{"formula": "gaseous S3⁻", "case": "doublet, anion of: trisulfur", "xc": "ωB97X-D3(BJ)", "ω_harm (mode 1 of 3, numbered by increasing wavenumber) [1/cm]": 240, "ω_harm (mode 2 of 3, numbered by increasing wavenumber) [1/cm]": 579, "ω_harm (mode 3 of 3, numbered by increasing wavenumber) [1/cm]": 625}
{"formula": "InN (indium mononitride)", "case": "O on the N site (O_N), direction-averaged, q = +1, n_def = 1e20 cm⁻³, carrier-phonon scattering not included", "xc": "r2SCAN + T-matrix and Boltzmann transport", "remark": "this method missed its lab check on dopants that give free carriers; the defect's scattering is probably a little low", "lattice thermal conductivity κL at 300 K including only the force-constant perturbation of the defect [W/m-K]": 97.7}
{"formula": "reaction CH2C* → CH2* + C* on Si-terminated HfSi(210) (axes b < c < a)", "xc": "harmonic transition-state theory on RPBE//rev-vdW-DF2", "remark": "the surface itself rearranges", "log10(k_rev/s⁻¹) at 300 °C, per site at unit coverages": 3.4}
{"formula": "amorphous In-Ga-Zn-O (In:Ga:Zn = 2:2:1)", "case": "O atom (of a hydroxyl; neighbours In at 2.08 Å (which has 5 O), In at 2.13 Å (6 O); H at 0.991 Å; 0.99 Å from the defect) at interstitial H (charge -1; as a hydroxyl; nearest metals Ga at 2.4 Å, In at 2.6 Å, In at 2.6 Å, In at 2.6 Å and In at 2.9 Å)", "xc": "HSE06 on r2SCAN geometries", "remark": "such values missed their lab check; a learned potential made the glass; it may ionize in a larger cell; metals trap two of the electrons, and in HSE06 such forms are almost never as stable as charge +1", "NQCC C_Q for ¹⁷O [MHz]": 6.04, "electric field gradient asymmetry parameter": 0.53}